Computed values

Within DFT-LDA, Ba2AlTaO6 (P4/mmm) is found to have a second-order elastic constant C33 of 266.3 GPa and a second-order elastic constant C44 of 132.0 GPa.

orthorhombic ZnCdSSe (Pmm2) (+0.75% biaxial strain parallel to (100)) was studied in r2SCAN meta-GGA, where its lowest zone-center optical phonon frequency (negative if imaginary) equals 62.51 cm^-1.

Within SevenNet-0 (machine-learned potential), orthorhombic Al2YLaO6 (Imm2) (uniaxial [001] strain of -4.5%) is found to have a volume of 10.6 A^3/atom.

rock-salt AgCl (Fm-3m) (+4.5% shear strain between [001] and [110]) was studied in PBE+D3 (remark: doubtful), where its m_h* (harmonic average over directions) equals 0.678 m0.

Within PBE0@PBE, hexagonal GaAlBaO3Cl2 (P-62c) is found to have a theoretical E_g^dir of 5.548 eV.

trigonal Al3Ga2YN6 (P3m1) was studied in DFT (PBE), where its lowest zone-center optical phonon frequency (negative if imaginary) equals 39.78 cm^-1, its orientationally averaged electronic relative permittivity ε_r,∞ equals 5.770, its direction-averaged n(0) equals 2.402 and its signed birefringence (n_ε − n_ω) equals -0.063.

Within vdW-DF2, monoclinic Sn8Cu3Au5 (P2/m) is found to have a volume of 26.1 A^3/atom.

Within DFT (PBEsol), orthorhombic SnAsGe2 (Pmm2) is found to have a N(E) within ~0.2 eV of E_F of 0.394 states/eV per atom and a mean carrier speed at the Fermi energy of 9.545 10⁵ m/s.

Within TPSS, trigonal Sn2Ge5C (P3m1) is found to have a N(E) within ~0.2 eV of E_F of 0.280 states/eV per atom.

Within DFT (PBE), rhombohedral ZrSi4C5 (R3m) is found to have a ΔH_f of -0.12 eV per atom.

ScGaAlN3 (I4mm) was studied in HSE06 hybrid DFT, where its theoretical E_g^dir equals 1.977 eV.

trigonal MgSiNSb (P3m1) (uniaxial [0001] strain of -1%) was studied in GW (G₀W₀@PBE), where its theoretical band gap equals 0.87 eV.